r²SCAN+rVV10 predicts that the reaction O-SiMe3* + SiH2Cl2 → O-SiH2Cl* + SiMe3Cl (inhibitor's displacement; following O-H* + SiMe3(NMe2) → O-SiMe3* + HNMe2; the grafted Si is bonded to one O of the surface) on α-cristobalite SiO2(101) with 4.9 Q3 silanols (single Si-OH) per nm² (surface cell area 1.63 nm²) (remark: not checked against measurements) has an activation barrier from the adsorbed state of 2.19 eV, a transition-state energy relative to the separated reactants of 1.76 eV and a max(Ej − Ei) over all states i and later states j of the reaction path, including the desorbed state of 2.19 eV.
RPBE//r²SCAN+rVV10 gives the etch step (*Si)2(*SiBr)SiBr + H2O(g) → (*Si)2SiBr(OH) + *SiHBr (H2O breaking the Si-Si dimer bond) on Si(100)-(2×1), with one Br on each dimer atom (1.18 nm² cell) (remark: r2SCAN+rVV10 missed its lab check on barriers) an energy barrier from the adsorbed reactants to the transition state of 2.32 eV, a transition-state energy relative to the separated reactants of 2.35 eV and a reverse activation barrier of 1.29 eV.